Q: What does r²SCAN give for Ba₂TiO₃(TeO₃) in R3?
A: The elastic stiffness C15 is 11.0 GPa.

Q: What does r²SCAN give for MgZrTi2 in P4mm?
A: The elastic stiffness C11 is 162 GPa, the elastic stiffness C12 is 28.1 GPa, the elastic stiffness C13 is 55.6 GPa, the elastic stiffness C33 is 111 GPa, the elastic stiffness C44 is 57.4 GPa and the elastic stiffness C66 is 21.8 GPa.

Q: What does r2SCAN+U give for NaTiO2 in C2/m?
A: The elastic stiffness C46 is -5.9 GPa.

Task: estimate the r²SCAN result for La₃Rh₄Zn₄ in Immm.
Answer: elastic stiffness C44 19.5 GPa, elastic stiffness C55 7.5 GPa and elastic stiffness C66 45.6 GPa

Q: What does r²SCAN give for SrNiIn5 in P4/mmm?
A: The elastic stiffness C11 is 99.3 GPa, the elastic stiffness C12 is 32.6 GPa, the elastic stiffness C13 is 30.5 GPa, the elastic stiffness C33 is 90.8 GPa, the elastic stiffness C44 is 20.4 GPa and the elastic stiffness C66 is 37.0 GPa.

Q: What does r2SCAN+rVV10 give for LiEuPSe4 in Ama2?
A: The elastic stiffness C11 is 65.3 GPa, the elastic stiffness C12 is 19.7 GPa, the elastic stiffness C13 is 20.8 GPa, the elastic stiffness C22 is 59.3 GPa, the elastic stiffness C23 is 17.4 GPa and the elastic stiffness C33 is 37.4 GPa.

Q: What does r²SCAN give for Y₂PtS in Cmcm?
A: The elastic stiffness C44 is 50.5 GPa, the elastic stiffness C55 is 75.0 GPa and the elastic stiffness C66 is 29.8 GPa.

Task: estimate the r2SCAN+rVV10 result for GaAlTe2 in Pnma.
Answer: elastic stiffness C44 23.5 GPa, elastic stiffness C55 14.7 GPa and elastic stiffness C66 17.6 GPa

Task: estimate the r2SCAN+rVV10 result for BaAgAs in P6₃/mmc.
Answer: elastic stiffness C11 119 GPa, elastic stiffness C12 37.4 GPa, elastic stiffness C13 28.4 GPa, elastic stiffness C33 71.7 GPa and elastic stiffness C44 31.2 GPa

Task: estimate the r²SCAN result for Sc5PdAg4 in P4/mmm.
Answer: elastic stiffness C11 129 GPa, elastic stiffness C12 77.6 GPa, elastic stiffness C13 78.0 GPa, elastic stiffness C33 126 GPa, elastic stiffness C44 43.7 GPa and elastic stiffness C66 43.2 GPa

Q: What does r²SCAN give for Y₃PdAl₃Sn₂ in P-62m?
A: The elastic stiffness C11 is 119 GPa, the elastic stiffness C12 is 56.9 GPa, the elastic stiffness C13 is 56.2 GPa, the elastic stiffness C33 is 159 GPa and the elastic stiffness C44 is 73.8 GPa.

Task: estimate the r²SCAN result for SrLaMg₄ in F-43m.
Answer: elastic stiffness C11 53.9 GPa, elastic stiffness C12 21.6 GPa and elastic stiffness C44 24.6 GPa